DFT results

At the r2SCAN+U+rVV10 level, Br9 Cs3 Mn2 Pb1 in P-3m1 shows a distance to the next valence band of its spin of 0.47 eV.
At the r2SCAN level, Hf3 In1 Pd4 in P4/mmm shows an absorption of a small sphere in water (400 to 700 nm) of 21 μm²/μm³ and an absorption of a small sphere in water (700 to 1350 nm) of 7.0 μm²/μm³.
According to r2SCAN+rVV10 shifted to the HSE06 gap, Cl8 Li2 Pu1 in C2/m has a refractive index at 589 nm (along b) of 1.69, a refractive index at 589 nm (at 5° from a) of 1.73 and a refractive index at 589 nm (nearly perpendicular to the ab plane) of 1.96.
According to r2SCAN, Y4GeSe2S in P2/m has a mean Bader charge (Y) of 1.74 e, a mean Bader charge (Ge) of -2.19 e, a mean Bader charge (Se) of -1.55 e and a mean Bader charge (S) of -1.68 e.